Computed values

Task: estimate the r2SCAN result for Li$_{5}$NiOF$_{5}$ [P4/mmm].
Answer: formation energy from the elements -2.79 eV/atom

Task: estimate the r2SCAN result for EuThRh$_{2}$H$_{6}$ [Fm-3m].
Answer: formation energy from the elements -0.55 eV/atom

Q: What does r2SCAN+U give for CsFeO$_{2}$ [Cc]?
A: The formation energy from the elements is -1.78 eV/atom.

Task: estimate the r2SCAN+U result for Ni$_{2}$Fe$_{2}$O$_{5}$ [C2/m].
Answer: formation energy from the elements -1.46 eV/atom

Task: estimate the r2SCAN result for ZrTiAsTe [P3m1].
Answer: formation energy from the elements -0.98 eV/atom

Task: estimate the r2SCAN result for NaLu$_{3}$MnF$_{12}$ [P3].
Answer: formation energy from the elements -3.96 eV/atom

Task: estimate the r2SCAN+rVV10 result for Zr$_{2}$SnO$_{2}$Se$_{4}$ [R-3m].
Answer: formation energy from the elements -1.89 eV/atom

Q: What does r2SCAN give for SiBPO$_{6}$ [C2]?
A: The formation energy from the elements is -2.62 eV/atom.